Mn₂VCo₄Ga (space group Amm2) by SevenNet-l3i5 (machine-learned potential) (remark: doubtful: it relaxed to a cell whose proportions differ from the given one's by over 8%) => max. Γ phonon freq. (computed cell) 282.7 cm-1
CoTiO₃(0001) surface (space group R3̄), 13.8 Å film by rigid-ion Morse (force field) => surface formation energy 0.98 J m⁻²
L10 VIr (space group P4/mmm), Co-for-Ir substitution, 1 in 16 by DFT-PBEsol => N(E) within ~0.4 eV of E_F 1.065 states/eV per atom
Ca2MnI6, neutral I vacancy in a sheet, 36-atom cell by DFT-HSE06 => EA 2.71 eV
Pd₄Sn(100) surface (space group Fdd2), 7.2 Å film by HISS => theoretical band gap 0.00 eV
CuIn, (10-10) film, about 11 Å thick by optB86b-vdW => E_vac − E_F 4.48 eV
TiVCoAl (space group F4̄3m) by DFT-PBEsol => magnetic moment 0.75 Bohr magnetons per atom
Sn₃Si₄C₃ (space group P1) by DFT-r2SCAN => cell parameter a 3.291 angstrom, b 5.076 angstrom, c 10.27 angstrom
Ga2TeS, Zn substituting for Ga (next to 1 Ga and 3 Te) in a sheet, 1 in 18 by WC (remark: doubtful) => E_vac − E_F 4.88 eV
Ag₂RuBr₆, neutral vacant Ru site in a sheet, 36-atom cell, from the pure elements by DFT-r2SCAN (remark: doubtful) => E_f 2.57 eV
Hf₃S₄Te₂ (space group P3̄m1) by HISS => N(E) within ~0.4 eV of E_F 0.101 states/eV per atom
PdNi4 (space group I4/mmm), (110) surface, 9.0 Å film by HISS (remark: doubtful: the cells may be in different spin or electronic states, so their differences needn't come from the stated change) => magnetic moment 0.78 Bohr magnetons per atom